First-principles data

According to r²SCAN, a neutral vacant P site (VP) (9-fold site) in MgCr₆P₄ (space group P6̄m2, No. 187) (33-atom cell) (remark: doubtful) has a density of states N(E) averaged over approximately EF ± 0.4 eV of 0.689 states/eV per atom, a spin polarization near the Fermi level of 11.01 %, a total spin magnetic moment of the cell of 20.61 μ_B and a largest single-site spin moment (m_max) of 1.927 μ_B.
According to GGA-PBEsol, SrCu4Sn2 (space group I4/mcm) has a density of states N(E) averaged over approximately EF ± 0.4 eV of 0.289 states/eV per atom.
According to r²SCAN, a neutral H interstitial (Hᵢ) in TaWS₃Se (space group Pm, No. 6) (24-atom cell) has a density of states N(E) averaged over approximately EF ± 0.4 eV of 0.338 states/eV per atom.
At the r2SCAN+SOC level, Zr substituting for Al (6-fold site) in Cu2Al3 (space group P-3m1) (1 in 27) shows a density of states N(E) averaged over approximately EF ± 0.4 eV of 0.296 states/eV per atom.
At the AM05 level, Pb substituting for Si in PtGaSi (space group F-43m) (1 in 8) shows a density of states N(E) averaged over approximately EF ± 0.4 eV of 0.302 states/eV per atom.
At the GFN1-xTB (tight binding) level, a neutral vacant Si site (VSi) (site 3 of 3) in NbSi₇C₈ (space group P4̄m2, No. 115) (64-atom cell) shows a density of states N(E) averaged over approximately EF ± 0.4 eV of 0.307 states/eV per atom.
According to HSE06, a neutral vacant Sn site (VSn) (next to 1 Ge and 3 Sn) in Sn₃Ge₃Si₂ (space group R3m, No. 160) (32-atom cell) has a density of states N(E) averaged over approximately EF ± 0.4 eV of 0.186 states/eV per atom.
At the r2SCAN+SOC level, a neutral vacant Sb site (VSb) in Sr₄Bi₂Sb (space group I4̄2d, No. 122) (28-atom cell) shows a density of states N(E) averaged over approximately EF ± 0.4 eV of 0.328 states/eV per atom.
At the r2SCAN+SOC level, LiAg4Cu (space group Amm2) shows a density of states N(E) averaged over approximately EF ± 0.4 eV of 0.275 states/eV per atom.
At the HSE06 level, Ge substituting for Si in LaRu2Si2N (space group I4/mmm) (25% Ge) shows a density of states N(E) averaged over approximately EF ± 0.4 eV of 0.196 states/eV per atom.
According to revTPSS, a neutral vacant N site (VN) (next to 6 Ta) in Ta₂MoN₃ (space group P6̄m2, No. 187) (24-atom cell) has a density of states N(E) averaged over approximately EF ± 0.4 eV of 0.375 states/eV per atom.
According to BEEF-vdW, a neutral vacant N site (VN) (next to 2 Cr and 4 Ti) in Ti₄CrCN₄ (space group C2/m, No. 12) (30-atom cell) (remark: not the ground state) has a density of states N(E) averaged over approximately EF ± 0.4 eV of 0.429 states/eV per atom, a spin polarization near the Fermi level of 3.56 %, a total spin magnetic moment of the cell of 4.968 μ_B and a largest single-site spin moment (m_max) of 2.157 μ_B.